{"formula": "Au6Ag2Ge", "sg": "Cmmm", "case": "neutral point defect Au_Ag, 27-atom cell, from the pure elements", "xc": "DFT-PBEsol", "remark": "doubtful: the cells may differ in a second way, such as a distortion that only some of them made, so their differences needn't come from the stated change", "defect formation energy [eV]": 0.1}
{"formula": "Mg2Pt6B", "sg": "Fm-3m", "case": "neutral Mg-on-Pt antisite, 36-atom cell, from the pure elements", "xc": "r2SCAN+D3(BJ)-ATM", "defect formation energy [eV]": -0.9}
{"formula": "Mo2N", "sg": "Pmmn", "case": "neutral N vacancy, 24-atom cell, N-rich", "xc": "DFT-r2SCAN", "defect formation energy [eV]": 1.9}
{"formula": "LiNb2O4", "sg": "Pnnm", "case": "neutral point defect Vac_O (4-fold site), 28-atom cell, from the pure elements", "xc": "DFT-r2SCAN", "remark": "doubtful: it includes the strain energy of another functional's geometry", "defect formation energy [eV]": 5.3}
{"formula": "CoCuO3", "sg": "R-3", "case": "neutral point defect Co_Cu, 40-atom cell, from the pure elements", "xc": "DFT (LDA)", "remark": "doubtful: it includes the strain energy of another functional's geometry", "defect formation energy [eV]": -1.1}
{"formula": "Ca2AgGa3Al4", "sg": "P-4m2", "case": "neutral point defect Ag_Ca, 30-atom cell, from the pure elements", "xc": "SevenNet-0 (machine-learned potential)", "defect formation energy [eV]": 2.1}
{"formula": "Hf4AlC3", "sg": "P63/mmc", "case": "neutral point defect Hf_i, 48-atom cell, from the pure elements", "xc": "DFT-r2SCAN", "defect formation energy [eV]": 1.2}
{"formula": "CsPb2Cl5", "sg": "Immm", "case": "neutral point defect Vac_Cs, 32-atom cell, from the pure elements", "xc": "DFT-PBEsol", "defect formation energy [eV]": 4.8}